Calculated properties

Task: estimate the optB88-vdW on rev-vdW-DF2 geometries result for an ordered monolayer of the thiol C12H26S (R-SH → RS* + ½ H2, R = dodecyl) on bare TiC(100) (4.29 molecules per nm², 2 per cell) (remark: not checked against measurements).
Answer: reaction energy per molecule (from the uncoated surface and the gas, negative if favourable) -2.07 eV

Q: What does DFT (PBEsol) give for the band of the antisymmetric C-H stretch of CH3 bonded to Mo and Si (2 modes per cell) at the reacting site before the step F* + SiMe3* → SiMe3F (earlier: SiMe3F dissociates at its bond to F) on adsorbate-free Mo(110) (in-plane cell area of 1.1 nm²) (remark: not checked against measurements)?
A: The infrared intensity (per cell, field normal to the surface) is 0.0 km/mol.

Task: estimate the one-shot HSE06 on r2SCAN+rVV10 orbitals and geometries result for a (110)-cut slab of alpha-PbO2-type SnO2 (Pbcn) with 4 cationic layers and vacuum on both sides (planes indexed using lattice constants 4.7, 5.7, 5.2 Å, after adsorption of 2 HF on each face of the 39 Å² cell) (remark: not checked against measurements; sensitive to the arrangement of H).
Answer: change in ionisation energy from the bare film (from the bulk band edge, mean of both faces) 1.04 eV

Q: What does DD-PBE0 on HSE06 geometries give for a H interstitial defect complexed with a Sr-on-Hf substitution in polar orthorhombic hafnia (Pca21) (charge 0, spin 1/2, about C1 symmetry, nucleus: O with 1 O at 2.06 Å and 4 Hf at 2.18 to 2.32 Å, 2.06 Å from the atom with the most spin) (remark: this charge is never the stable one; the electron may be partly the host's own)?
A: The isotropic ¹⁷O hyperfine coupling a is -75.6 MHz, the axial ¹⁷O hyperfine coupling b (A∥ = a + 2b) is -59.7 MHz, the quadrupole coupling eQVzz/h of ¹⁷O is -5.55 MHz and the net spin on the atom (in its Voronoi cell) is 0.361 electrons.

Q: What does LAK on r2SCAN geometries give for an O atom (bonded to 3 Ga; 2.43 Å from the defect) at interstitial H (charge +1; as a hydroxyl; nearest metals Ga at 2.4 Å, Ga at 2.5 Å, Ga at 2.5 Å, Ga at 2.6 Å and Ga at 3.0 Å) in Ga2O3 with an amorphous structure (remark: such values missed their lab check; a learned potential made the glass)?
A: The quadrupole coupling C_Q of ¹⁷O is 3.98 MHz.

Q: What does r2SCAN+rVV10 give for the etch step *InF + HF(g) → *InF-F + H (on 1 As) (HF splitting its H-F bond; once the site has reacted with 1 HF) on clean In0.5Ga0.5As(110) surface (simulation cell of 1.46 nm²) (remark: its k-points omit Γ, so the gap may be too wide; the alloy is an ordered stand-in)?
A: The highest occupied level of the slab (before the step, relative to vacuum) is -5.64 eV and the lowest unoccupied level of the slab (before the step, relative to vacuum) is -3.98 eV.

Task: estimate the r2SCAN meta-GGA result for B hopping between interstitial positions in hexagonal hafnium (Hf) (P63/mmc) (highest-energy TS for 3D migration, B neighbors: 6 Hf).
Answer: Bader charge of B -1.90 e and Bader volume of B 15.5 Å³

Q: What does r2SCAN meta-GGA give for Nb substituting for Si at the C core of the Lomer edge dislocation in cubic silicon carbide (SiC) (F-43m) (Burgers vector 1/2⟨110⟩, line along ⟨110⟩, glide plane (001), core structure: 5/7 ring, one defect per 12.3 Å of line) (remark: the crystal between the cell's cores is strongly sheared)?
A: The distance from Nb to its nearest atom (in the bulk, charge +1) is 2.02 Å and the Löwdin charge of Nb (in the bulk, charge +1) is 1.21 e.